Computed values

We ran PET-OMAD-S (machine-learned potential) on a sheet of Pb2TeSe and found that its formation energy is -0.33 eV per atom. When a two-dimensional crystal of AlGa7Te2Se2S4 is calculated with MACE-MPA-0 (machine-learned potential), the formation energy is -0.58 eV per atom. We ran DFT (PBE) on ilmenite-type CdSnO3 (remark: doubtful: it includes the strain energy of another functional's geometry) and found that its formation energy is -1.44 eV per atom. Experiment gives AlNi (B2, Pm-3m) a formation enthalpy of -120 kJ/mol, or -0.61 eV/atom. We ran DFT (PBEsol) on AlNi (space group C2/m) and found that its formation energy is -0.59 eV per atom. We ran SevenNet-l3i5+D3(BJ) (machine-learned potential) on HfSSe (space group R3m) and found that its formation energy is -1.39 eV per atom. When Zn3Tl3AlGa2O12 (space group Cm) is calculated with DFT (PBE), the formation energy is -1.39 eV per atom. When Zr3NbC4 (space group R-3m) is calculated with r2SCAN meta-GGA (remark: doubtful: it includes the strain energy of another functional's geometry), the formation energy is -0.97 eV per atom. When HfZr3CN3 (space group Amm2) is calculated with optB88-vdW, the formation energy is -1.86 eV per atom. We ran r2SCAN meta-GGA on ZrTi3Re8 (space group P3m1) and found that its formation energy is -0.29 eV per atom. We ran DFT-LDA on TaNb2Si6 (space group C222) (remark: doubtful: it includes the strain energy of another functional's geometry) and found that its formation energy is -0.62 eV per atom. When CaZn2Sb2 (space group P-3m1) is calculated with SevenNet-0 (machine-learned potential), the formation energy is -0.46 eV per atom. When AuIn2Sn2 (space group C2/m) is calculated with DFT (PBE), the formation energy is -0.03 eV per atom. We ran DFT (PBEsol) on Sc4AlN5 (space group C2/m) and found that its formation energy is -1.86 eV per atom. We ran DFT (PBE) on Au4Ag (space group R-3m) and found that its formation energy is -0.02 eV per atom. We ran DFT (PBEsol) on TiGeSi (space group F222) and found that its formation energy is -0.57 eV per atom. We ran MACE-MPA-0 (machine-learned potential) on La2LuScO6 (space group Pm) and found that its formation energy is -3.64 eV per atom. When ZrTiO4 (Pbcn) is measured, the formation enthalpy is -2024.1 kJ/mol (298 K). We ran DFT (PBEsol) on ZrTiO4 (space group I41/a) and found that its formation energy is -3.35 eV per atom. We ran DFT (PBE) on Hf4Ni7Ge6 (space group Im-3m) and found that its formation energy is -0.57 eV per atom. We ran MACE-MPA-0 (machine-learned potential) on RuCoGeSi (space group P21) and found that its formation energy is -0.43 eV per atom. We ran DFT (PBE) on Pb4SnSeS4 (space group Imm2) and found that its formation energy is -0.52 eV per atom. As measured, FeB (Pnma) has a formation enthalpy of -71.2 kJ/mol, or -0.369 eV/atom (orthorhombic). When β-FeB is calculated with DFT (PBEsol), the formation energy is -0.43 eV per atom. We ran DFT (PBEsol) on TaNb2V3N6 (space group P-6) and found that its formation energy is -1.28 eV per atom. We ran r2SCAN meta-GGA on HfSiC2 (space group P3m1) (remark: doubtful: it includes the strain energy of another functional's geometry) and found that its formation energy is -0.20 eV per atom. When a two-dimensional crystal of WMoSe4 (space group C2/m) (1 monolayer) is calculated with PBE+D3(BJ), the formation energy is -0.51 eV per atom.